Simulation summary

compound  space group  system  theory  remark  intrinsic resistivity at 300 K [micro-ohm cm]
Ta5NbC2N4  Amm2  -  r2SCAN  -  31
Mg2YAg3  P4/mmm  -  r2SCAN  doubtful  11
Au<sub>2</sub>BaLaZn<sub>2</sub>  P-3m1  -  PBEsol  -  28
TaNiP  P-6m2  -  PBEsol  doubtful  51
Y2Si3  Imm2  -  r2SCAN  -  50
MoP<sub>3</sub>SnTa<sub>3</sub>  Amm2  constrained to the Ta<sub>3</sub>MoAsP<sub>3</sub> lattice  r2SCAN  -  98
C<sub>6</sub>Hf<sub>3</sub>NbTa<sub>2</sub>  P-3m1  -  r2SCAN  -  20
ordered IrGa<sub>0.2</sub>Al<sub>0.8</sub>  P4/mmm  -  PBEsol  -  8
C<sub>2</sub>Mo<sub>4</sub>SiZn  P-6m2  constrained to the Mo<sub>4</sub>ZnGaC<sub>2</sub> lattice  PBEsol  -  37
AuPdSn<sub>2</sub>  P-3m1  -  PBEsol  -  12
PtSi<sub>2</sub>  Fm-3m  -  PBEsol  -  21
La2Cu2SbP  P-6m2  -  PBEsol  -  94